1. surface-bound C2H5 on the mixed Al/Rh-terminated (110) plane of RhAl, slab area 1.01 × 10⁻¹⁴ cm² per cell: RPBE//rev-vdW-DF2 (remark: not checked against measurements; at best metastable in rev-vdW-DF2; a forced packing, past saturation) adlayer formation energy per adsorbate at 11.9/nm², with gaseous CH4 and H2 as reference states 4.34 eV